Mn2RuAl3 (space group P4/mmm) by DFT-r2SCAN -> V/N 13.6 Å3/atom
CdZnTe2 (space group Pmc21) by DFT-r2SCAN -> V/N 31.8 Å3/atom